{"compound": "Li4CaSi2S2", "space_group": "P-3m1", "system": "(01-14) slab", "method": "r2SCAN", "surface energy [J/m²]": 0.72}
{"compound": "Ca2AuSb", "space_group": "Fm-3m", "system": "(111) slab", "method": "r2SCAN", "remark": "may be polar", "surface energy [J/m²]": 0.68}
{"compound": "Li2BiSbO6", "space_group": "P2/c", "method": "r2SCAN", "formation energy [eV per atom]": -1.59}
{"compound": "LaNi2Zn3", "space_group": "Pnma", "method": "r2SCAN", "computed band gap [eV]": 0.00}
{"compound": "ZrCu2Zn", "space_group": "Fm-3m", "system": "(311) slab", "method": "r2SCAN", "work function [eV]": 4.12}
{"compound": "NiAs-type TiAs", "space_group": "P63/mmc", "method": "r2SCAN+rVV10", "formation energy [eV per atom]": -1.07}
{"compound": "La2SmInSbAs2", "space_group": "P4/nmm", "method": "r2SCAN", "density [g/cm³]": 6.51, "energy above competing phases [meV/atom]": 42, "states at Fermi level [per eV per atom]": 0.20}
{"compound": "BiSc2SbO8", "space_group": "P2", "method": "r2SCAN+rVV10", "density [g/cm³]": 6.31, "energy above competing phases [meV/atom]": 24, "cohesive energy [eV/atom]": 5.46}
{"compound": "KNaGa2O4", "space_group": "C2", "system": "Zn on the Ga site", "method": "r2SCAN, against HSE06's band edges", "defect's deepest level, from the nearer band edge [eV]": 1.80, "defect's acceptor level, above the valence-band top [eV]": 1.80}
{"compound": "WAlGe", "space_group": "P3212", "method": "r2SCAN", "shear modulus [GPa]": 127, "Young's modulus [GPa]": 312}
{"compound": "SmPd2Pb", "space_group": "Pmma", "method": "PBEsol", "volume [Å³ per atom]": 21.5}
{"compound": "Cu6Al19S32", "space_group": "Cm", "method": "r2SCAN", "formation energy [eV per atom]": -1.09}